Simulation summary

| formula | space group | theory | average Bader charge of Pd [e] | average Bader charge of Zn [e] | average Bader charge of In [e] |
|---|---|---|---|---|---|
| InZn3Pd12 | P4/mmm, no. 123 | r²SCAN | -0.21 | 0.57 | 0.85 |